Hf3TiO8 (Pmm2, No. 25) | PBEsol | lattice constant a 3.504 Å | lattice constant b 7.040 Å | lattice constant c 5.140 Å | density 9.315 g/cm³ | mean distance to the nearest neighbour 1.992 Å
YScHf2O7 (C2) | RPBE | mean electron effective mass 0.55 m_e
In2SeS (R3m) | optB88-vdW | volume 29.4 Å³/atom
TiC (Fm-3m, No. 225), using the HfC cell parameters | LDA | mean distance to the nearest neighbour 2.289 Å | mean distance from the Ti site to its 6 nearest neighbours 2.289 Å
full-Heusler Ni2VSn | PBEsol (remark: doubtful) | net magnetic moment 0.00 μB/atom
CaIn2Si2 (P4mm), +0.5% uniaxial strain along [001] | PET-OMat-S (machine-learned potential) | energy relative to the unstrained cell 0.090 meV/atom | uniaxial stress, positive in tension 0.210 GPa
GeSi5C6 (P3m1), on the lattice of SnSi5C6 | HSE06@PBE | theoretical smallest direct gap 4.124 eV
NaLiI6O16 (P-4, No. 81) | AM05 | theoretical smallest direct gap 3.095 eV
Ba2ZrPbO6 (Fm-3m, No. 225) | PBEsol (remark: without LO-TO splitting) | highest zone-center phonon frequency 748 cm-1
IrCu2Al6 (I4/mmm, No. 139), at 3 GPa | PET-MAD-S 1.6 (machine-learned potential) | volume 15.9 Å³/atom
K4Eu2SnBi4 (Cm) | PBE+U | theoretical gap between filled and empty bands at the mesh's k-points, which can be wider than the band gap (0 if under 0.1 eV) 0.12 eV
LiAsF6 (R-3, No. 148), +1.6% equibiaxial strain in (0001), other strain components zero | r2SCAN | mean distance to the nearest neighbour 1.778 Å | shortest distance from As to its first shell of neighbours 1.744 Å | longest distance from As to its first shell of neighbours 1.744 Å
MgCd3Se4 (Amm2), +3% uniaxial strain along [100] | HSE06@PBE | theoretical smallest direct gap 1.589 eV
Cd4HgTe5 (R3m, No. 160), +0.8% (0001) biaxial strain | PBEsol | lattice constant a 4.635 Å | lattice constant c 55.83 Å | density 6.178 g/cm³ | mean distance to the nearest neighbour 2.817 Å | shortest distance from Cd to its first shell of neighbours 2.814 Å | longest distance from Cd to its first shell of neighbours 2.825 Å
ZrMoSiN (R3m) | LDA | lowest optical phonon at the zone centre (negative if imaginary) 159.3 cm⁻¹
Sc2AlN3 (Immm, No. 71) | LDA (remark: doubtful) | mean electron effective mass 0.28 m_e